With HSE06 hybrid DFT, we obtain for CaN5OTa3 in P31, #144 a net magnetic moment μ of 0.00 μB per atom.
Calculations on Ge2TeSe in R-3m with HSE06 hybrid DFT yield a calculated band gap of 0.52 eV.
Calculations on SnSbSe2F in C2/m with HSE06+D3 yield a net magnetic moment μ of 0.00 μB per atom.
Calculations on Pd<sub>3</sub>Na<sub>6</sub>TeS<sub>5</sub> in Cm, No. 8 with rev-vdW-DF2 yield a V/N of 21.7 Å³ per atom.
Calculations on the (1 0 1) surface of Nb<sub>2</sub>H<sub>3</sub> in Fdd2, No. 43 with r2SCAN meta-GGA yield a γ<sub>surf</sub> of 1.01 J/m^2.
With r2SCAN+rVV10, we obtain for the (2 0 -1) surface of NOB<sub>2</sub>F<sub>7</sub> in P2<sub>1</sub>, No. 4 (remark: perhaps lowered by a distortion) a γ<sub>surf</sub> of 0.17 J/m^2.
Calculations on the (1 1 1) surface of P<sub>4</sub>S<sub>6</sub> in P2<sub>1</sub>/c, No. 14 with r2SCAN+rVV10 yield a γ<sub>surf</sub> of 0.15 J/m^2.
Calculations on GaAg<sub>3</sub>Cs<sub>2</sub>Te<sub>4</sub> in Ibam, No. 72 with r2SCAN+rVV10 yield a theoretical density of 6.06 g/cc, a ΔE vs. competing phases of -2 meV atom⁻¹ and an atomisation energy per atom of 3.06 eV/atom.